Computed values

- Hf2TiGeO8 [P2]: DFT-HSE06 calculated widest gap in the density of states around E_F 4.837 eV, calculated occupied-unoccupied gap 4.837 eV
- Al5 Hf1 Rh6 [C2/m, no. 12], neutral Hf-on-Al antisite defect (Hf(Al)) (site 2 of 3), relative to the pure elements, supercell of 36 atoms: SCAN (remark: doubtful: it includes the strain energy of another functional's geometry) ΔE_f 0.77 eV